First-principles data

Compound, Space group, System, Functional, Remark, Result
am-SiO2 with a surface F concentration of 4.1 at./nm², -, "C atom (bonded to 2 H, N and C; one of 4 alike) of intact adsorbed Hf(NEtMe)4, areal coverage of 0.69 per square nanometer", HSE06 ΔSCF on r2SCAN+rVV10 geometries, "not checked against measurements; one small patch, and a learned potential made the glass; the surface is metastable, as it has a lower form", "C 1s chemical shift referenced to the carbon atom bonded to 2 H, N and C in the free tetrakis(ethylmethylamido)hafnium molecule 0.49 eV"
germanium telluride, "R3m, rhombohedral", "polar rhombohedral structure, in uniaxial strain normal to (10-10), lateral lattice held", HSE06 on r2SCAN geometries, "not checked against measurements; a rough estimate, from a coarse k-mesh; the functionals may not fail in the same way", uniaxial-strain theoretical strength σth (estimated at the strain of the r²SCAN stress peak) 2.62 GPa
reaction of H3PO4 with Ge(OH)3(NHGeF3) in water to give P(O)(OH)2(OGeF3) and Ge(OH)3(NH2), -, "1 M undissociated species in pure water, implicit solvent only", ωB97M-V/C-PCM//B3LYP-D4, checked against only a few measurements, Gibbs free energy of reaction at 25 °C 20.8 kJ/mol
wurtzite-structure ZnO containing 16.7 at.% lithium and 16.7 at.% aluminum relative to total cations, -, "stress-free, single Zn32Li8Al8O48 special quasirandom structure, lowest-barrier path found without constraints for polarization reversal in 48 formula units", PBEsol, not checked against measurements, ferroelectric switching barrier 41.6 meV per formula unit
a Si vacancy near the interface of Si3N4 on Si(111), -, "0.7 Å into the Si from interface 1, at a site bonded to 1 N + 3 Si, Fermi level at the VBM of Si, against Si", r²SCAN, one site in one model; the defect moves or rebonds away from this site; includes a wider rearrangement of the stack; not checked against measurements, "formation energy, charge state +2 3.52 eV; formation energy, charge state +1 3.64 eV"
reaction Rh(CH2CHCH2)(CO)2* → Rh(CH2CHCH)(CO)2* + H* on Si-terminated MnP-type RhSi(011) (axes b < a < c) precovered with 3.8 CH2CHCH2 per nm², -, simulation cell of 1.58 nm² in the surface plane, harmonic transition-state theory on RPBE//rev-vdW-DF2, "the layer has a lower arrangement that the search missed; the barrier may be far too high, as the path may not begin at the reactant's lowest pose; the barrier may be too low, as DFT didn't follow the whole path; may be too fast, as any rise to the separated fragments isn't counted; the reactant is unbound in this method, so this means little", log10 of the forward rate constant in s⁻¹ at 200 °C 5.8; log10 of the forward rate constant in s⁻¹ at 300 °C 7.3; log10 of the forward rate constant in s⁻¹ at 400 °C 8.5
sinoite (disilicon dinitride oxide), -, "complex of P substituting for Si and P substituting for Si, charge -2, atom: N with 1 P at 1.53 Å and 1 Si at 1.65 Å, 1.5 Å from the defect", r2SCAN ΔSCF, such values missed their lab check, change in nitrogen 1s binding energy from its perfect-crystal value -2.52 eV; N 1s initial-state CLS vs. defect-free bulk -2.51 eV; final-state relaxation contribution to the N 1s BE shift from the perfect-lattice value -0.01 eV
"rutile-phase TiO2 in which, per 12 formula units, P occupies 4 of the Ti sites and 1 Ti site is left empty", -, "space group C2, lowest-energy configuration sampled, fully relaxed at zero pressure, a ≤ b in the parent rutile frame", LDA, not checked against measurements; the rutile cell is partly reconstructed; undoped rutile TiO2 comes out much too soft; includes local shifts around the defects, site-averaged Ti polar displacement δa 0.287 Å; site-averaged Ti polar displacement δb 0.029 Å; mean Ti polar displacement ⟨uc⟩ 0.237 Å; ionic polarisation using formal charges 40.2 μC cm⁻²
pristine monoclinic ZrO2(-111), -, "ligand transfer O* + TiF4 → O-TiF3* + F*, which hands F to a top Zr atom (originally bonded to 6 O), lateral cell area of 1.33 nm²", rev-vdW-DF2//r2SCAN+rVV10, not checked against measurements; the ligand ends on another atom, "ΔE (separated reactants → product, best site) -2.55 eV"
cobalt aluminide, "Pm-3m, cubic", "isotropic in-plane tensile strain, (111) orientation, out-of-plane lattice spacing optimized", r²SCAN, "run without spin, though a magnetic state lies lower at the highest stress", interatomic distance of the most elongated Co-Al neighbor pair at 10% applied biaxial strain 2.653 Å; interatomic distance of the most elongated Co-Al neighbor pair at 12% applied biaxial strain 2.697 Å; interatomic distance of the most elongated Co-Al neighbor pair at 14% applied biaxial strain 2.740 Å; interatomic distance of the most elongated Co-Al neighbor pair at 16% applied biaxial strain 2.783 Å; interatomic distance of the most elongated Co-Al neighbor pair at 18% applied biaxial strain 2.827 Å; interatomic distance of the most elongated Co-Al neighbor pair at 20% applied biaxial strain 2.871 Å
sphalerite zinc telluride, -, Sr substituting for Zn, HSE06, a charge may not be stable; a further charge may be stable, highest stable charge q 2 e; minimum stable charge q_min 0.00 e
interstitial O near the interface of Al2O3 on Al0.25Ga0.75N(0001), -, "4.8 Å into the Al0.25Ga0.75N from interface 1, the Ga face, (0001), of Al0.25Ga0.75N against Al2O3, bonded to 2 Al + 2 Ga at charge +2, bonded to 3 Al at charge -2", HSE06, one site in one model; includes a wider rearrangement of the stack; the defect moves or rebonds away from this site; this method missed its lab check, "effective electron correlation energy, U_eff, of the defect in charge state +1 -0.46 eV; effective electron correlation energy, U_eff, of the defect in charge state 0 2.71 eV; effective electron correlation energy, U_eff, of the defect in charge state -1 -1.10 eV"
fluorinated β-Ga2O3(010) with 2.9 terminal and 8.7 bridging F per nm², -, "surface Ga atom (bonded to 2 O and 2 F, and to Cl of the adsorbate; 1.2 Å below the adsorbate-free surface's top heavy atom; one of 2 alike) beside reacted SiMe3Cl (split into C3H9Si (on F) and Cl (on Ga)), areal coverage of 0.73 per square nanometer", HSE06 ΔSCF on r2SCAN+rVV10 geometries, "its lab check passed, but had no case like this; the surface is metastable, as it has a lower form; its calibration, in a metal, may not carry over; other products may be lower", "Ga 2p3/2 core-level binding energy (CLBE, from the surface's pre-adsorption vacuum level, aligned to one measured peak) 1125.69 eV"
a-InGaZnO4 at a low density of 5.24 g/cm³, -, "Zn atom (neighbours O at 1.95, 1.96 and 1.97 Å; nearest metal Zn at 2.79 Å; 2.14 Å from the defect) at an O vacancy with one H 3.8 Å away (charge 0; as H on metal; the missing O was bonded to 1 In and 2 Zn; the metals nearest to the vacant site are Zn at 1.8 Å, In at 1.9 Å, Zn at 2.1 Å, Zn at 2.5 Å and Zn at 3.2 Å)", LAK on r2SCAN geometries, not checked against measurements; a learned potential made the glass; the isotropic part lacks core polarization; this form is never the stable one in HSE06, isotropic HFCC of ⁶⁷Zn 22.0 MHz; smallest-magnitude principal value of the ⁶⁷Zn hyperfine tensor 15.9 MHz; ⁶⁷Zn hyperfine principal value (intermediate in magnitude) 18.8 MHz; ⁶⁷Zn hyperfine principal value (largest in magnitude) 31.4 MHz
gaseous Ti(NH2)2(NMe2)2, -, name: diamidobis(dimethylamido)titanium, G0W0@ωB97X-D3(BJ)//ωB97X-D3(BJ), not checked against measurements, "ionization energy of occupied level 13, counted from the highest, degenerate levels grouped 15.7 eV; ionization energy of occupied level 14, counted from the highest, degenerate levels grouped 19.6 eV; ionization energy of occupied level 15, counted from the highest, degenerate levels grouped 22.7 eV; ionization energy of occupied level 16, counted from the highest, degenerate levels grouped 25.1 eV; ionization energy of occupied level 17, counted from the highest, degenerate levels grouped 26.9 eV"
amorphous indium gallium zinc oxide with an atomic ratio of In:Ga:Zn = 1:3:6, -, "O atom (bonded to 1 Ga and 2 Zn; 3.05 Å from the defect) at interstitial H (charge +1; as a hydroxyl; nearest metals Zn at 2.4 Å, Zn at 2.4 Å, Zn at 2.5 Å, Ga at 2.6 Å and Zn at 2.6 Å)", r²SCAN, "not checked against measurements; a learned potential made the glass; without the cell's charged background, about 0.2 eV higher per unit of positive charge; with the core hole its sign may differ", "ΔEB(O 1s, initial state) with respect to the pristine-film O average -0.23 eV; initial-state ΔBE(O 1s) vs. the same atom without the defect 0.15 eV"
hafnium silicate, "I4_1/amd, tetragonal", "Sb substituting for Hf, total spin moment of 1 μB in the -2 charge state and 0 μB in the -3 charge state", HISS, "one charge is never the lowest (negative U); a lower electronic state was found; one vibration describes it poorly; such barriers missed their lab check, and real ones can be far lower", "classical e⁻ capture barrier (CCD curve crossing, q_initial = -2) 0.61 eV; Eb (Marcus), electron capture, q = -2 0.26 eV"
"F-substituted 2H-MoS2 (P63/mmc, 2.08% of S replaced, N_F = 7.7×10²⁰ cm⁻³)", -, "3D bulk layered phase, charge-neutral ordered dopants, undoped r2SCAN+rVV10 cell, dopant site with only a mirror plane (m), no spin-orbit", LAK on r2SCAN+rVV10 geometries, "not checked against measurements; another form is close in energy, and other methods may prefer it", total magnetization per dopant atom 1 μ_B; magnetic moment of the fluorine atom 0.05 μ_B; contribution of F's neighbours to the magnetic moment 0.92 μ_B
rhombohedral aluminum fluoride, -, Au at an interstitial site, r2SCAN with HSE06 band edges, "a lower state may be missing; spin-orbit coupling matters here, and is left out; less sure for a partly filled d or f shell; a charge may not be stable; the host's gap may be too narrow; the guest may have taken a host atom's site", acceptor ionization energy (0/-1) 7.24 eV; (0/-1) CTL below the CBM 3.28 eV
H–Si(100)(2×1) with one Si–H bond per dimer atom, -, "band of the antisymmetric deformation of CH3 bonded to C (mixed with the C-O stretch of O bonded to C and Ir; 9 modes per cell) at the reacting site after the step Si-H* + Ir(acac)3 → Si-Ir(acac)2* + Hacac, lateral cell size 1.2 nm²", PBEsol, the product may have lower forms, intensity-weighted ⟨ν̃_harm⟩ 1394 cm^-1
"initially bare β-Si3N4(10-10), then modified (added HF: 6.8 per nm²)", -, "recoil ejection of SiF2 from the surface, kick along the outward normal to the group SiF2 as a whole, which has 2 Si-N bonds to the surface and whose Si lies 2.26 Å below the highest atom, 1.32 nm² cell at 0 K, one trajectory after a recoil of 13.9 eV", r2SCAN molecular dynamics, -, F_restoring on SiF2 at t = 8.44 fs 6.98 eV/Å; F_restoring on SiF2 at t = 17.39 fs 7.98 eV/Å; F_restoring on SiF2 at t = 30.89 fs 7.50 eV/Å; F_restoring on SiF2 at t = 50.39 fs 2.33 eV/Å; F_restoring on SiF2 at t = 80.39 fs 0.03 eV/Å; F_restoring on SiF2 at t = 113.39 fs 0.03 eV/Å
fourth transition state in the aqueous oxidation of the Si-Si bond of SiF3-SiF3 (a cluster model of silicon) by H2O2, -, "3 further explicit waters, etchant at 1 mol/L, multistep oxidation; at this point: Si-O forms and H transfer", B3LYP-D4/C-PCM, -, internuclear distance of the scissile Si–Si bond to the leaving group 2.342 Å; imaginary frequency (absolute value) 342 cm^-1; forming Si–O bond distance 2.520 Å; bond angle between the attacking and departing groups 71 degrees
amorphous Al2O3 with 7.2 OH per nm², -, "C atom (bonded to O and 2 C; one of 2 alike) of intact adsorbed acetylacetone (enol), coverage 0.90 per nm²", r2SCAN ΔSCF on r2SCAN+rVV10 geometries, "not checked against measurements; one small patch, and a learned potential made the glass; the surface is metastable, as it has a lower form; less sure, as electrons probably drifted into a level that the hole pulls down", "C 1s core-level shift (CLS) vs. C bonded to O and 2 C in gas-phase Hacac (C–O 1.25 Å, C–C 1.43–1.50 Å) 0.22 eV; final-state (screening) part of the C 1s shift (relative to C bonded to O and 2 C in gaseous Hacac, C-O 1.25 Å, C-C 1.43 to 1.50 Å) -1.08 eV"
tungsten, "Pm-3n, cubic", "P at an interstitial site, p(PH3) = p(H2) = 1 bar, assuming no compound formation", PBEsol on rescaled r2SCAN geometries, not checked against measurements, log10 of the equilibrium concentration of dissolved P in atoms per host atom at 100 °C -47.8; log10 of the equilibrium concentration of dissolved P in atoms per host atom at 400 °C -26.3; log10 of the equilibrium concentration of dissolved P in atoms per host atom at 800 °C -16.3